First-principles data

HSE06 run on cubic perovskite lanthanum gallate finished: calculated E_g = 4.75 eV [measured: LaGaO3 (orthorhombic perovskite, Pnma): band gap 4.4 eV]
r2SCAN run on V4W3 (I4/mmm) finished: calculated E_g = 0.00 eV
r2SCAN run on barium iron tantalate (P4/mmm, No. 123), (001) biaxial strain, ε = +0.8% (remark: not the ground state) finished: calculated E_g = 0.00 eV
optB88-vdW run on Hf3Zr3PtSb2 (P-62m), -1% biaxial strain in the (0001) plane finished: calculated E_g = 0.00 eV
AM05 run on Nb4Ga3 (P6/mmm), +0.5% uniaxial strain along [1-100] finished: calculated E_g = 0.00 eV
HSE06 run on YAuOS (Cmme), -1% biaxial strain in the (001) plane finished: calculated E_g = 1.13 eV
HSE06 run on Ga2B6N5P3 (P3m1, No. 156) finished: calculated E_g = 1.33 eV
LDA run on Rh4AuMg3 (I4_1/amd, No. 141), 7.5 GPa finished: calculated E_g = 0.00 eV
PBEsol run on KU2Te6 (Immm, No. 71), +0.75% axial strain in the [001] direction finished: calculated E_g = 0.00 eV
r2SCAN run on NaZrPO5 (C2/c, No. 15) finished: calculated E_g = 4.66 eV
HSE06 run on In2ZrCl6 (R-3, No. 148) finished: calculated E_g = 3.50 eV
r²SCAN+D4 run on La4In5Se13 (Pbam) finished: calculated E_g = 0.00 eV
r2SCAN run on Ti3SnC (Pm-3m, No. 221) finished: calculated E_g = 0.00 eV
B1WC run on BaMgAg2P2O8 (P-3, No. 147) finished: calculated E_g = 3.97 eV
HSE06 run on LuFe2CoC (P4/mmm, No. 123), cell parameters taken from ScFe2CoC finished: calculated E_g = 0.00 eV
HSE06 run on YMn3Ga9 (C2/m, No. 12), +1.5% axial strain in the [001] direction finished: calculated E_g = 0.00 eV
PBEsol run on Zr2CoRh (Cmmm) finished: calculated E_g = 0.00 eV
TPSSh run on CdZn2SeTe2 (P3m1, No. 156), +1.5% axial strain in the [11-20] direction finished: calculated E_g = 0.88 eV
PBEsol run on ZrSi3CGe3 (P3m1, No. 156) finished: calculated E_g = 0.00 eV
r²SCANh run on MgSbF5 (Immm, No. 71) finished: calculated E_g = 3.28 eV
PBEsol run on MoAu4 (I4/m, No. 87) finished: calculated E_g = 0.00 eV
r²SCAN+SOC run on Sr2In6Ga (P-3m1) finished: calculated E_g = 0.00 eV
GW (G₀W₀@r²SCAN) run on LiICl2 (P6_3/mmc, No. 194) finished: calculated E_g = 3.52 eV
PBEsol run on Ga2GeO (I-42d, No. 122), cell parameters taken from Al2GeO finished: calculated E_g = 0.00 eV